We ran r2SCAN with semicore states on an O atom (bonded to 3 In at 2.06 to 2.13 Å) in amorphous InGaZnO4 of low density (5.24 g/cm³) (defect-free, quenched sample 3) (remark: such values missed their lab check; a learned potential made the glass; the sign means little, as η is near 1) and found that its ¹⁷O quadrupolar coupling constant C_Q is 4.95 MHz.